Computed values

We ran GGA-PBEsol on GeSi2 (Imma, #74) (P = 4.5 GPa) (remark: doubtful) and found that its mean electron effective mass is 0.27 electron masses. When 1T-SnSe2 (P-3m1) is calculated with LDA, the mean electron effective mass is 0.29 electron masses. Experiment gives it an electron mass of 2.9 m_e (trigonal, density-of-states). We ran GGA-PBEsol on In3AlP3As (P3m1, #156) (uniaxial ε_[0001] = +1.5%, ε⊥ = 0) and found that its mean electron effective mass is 0.05 electron masses. When BaPbZr2O6 (I-42m, #121) is calculated with GGA-PBE (remark: doubtful), the mean electron effective mass is 0.48 electron masses.